Simulation summary

C3MoNTi3 (space group No. 160)
functional: GGA-PBEsol
elastic modulus C33: 537.4 GPa
elastic modulus C44: 222.6 GPa
polycrystalline Poisson's ratio ν (Hill average): 0.219
polycrystalline longitudinal sound velocity: 9.672 km s⁻¹
transverse acoustic velocity vT in polycrystalline form: 5.802 km s⁻¹
Debye temperature from elastic wave velocities: 893.4 K